Calculated properties

Q: What does r2SCAN give for an O atom (bonded to 2 In and 2 Zn; 3.53 Å from the defect) at an O vacancy (charge +2; the missing O was bonded to 1 In and 2 Ga; nearest metals Ga at 2.4 Å, Zn at 2.7 Å, Ga at 2.7 Å, In at 2.8 Å and Zn at 2.8 Å) in amorphous InGaZnO4 (cooled at 3 K/ps) (remark: such values missed their lab check; a learned potential made the glass)?
A: The quadrupole coupling C_Q of ¹⁷O is 2.14 MHz and the field-gradient asymmetry η is 0.86.